Calculated properties

Calculations on Mg₅Ir₆Sn intermetallic (space group Cmmm, No. 65) with r2SCAN yield a formation energy from the elements of -0.38 eV/atom.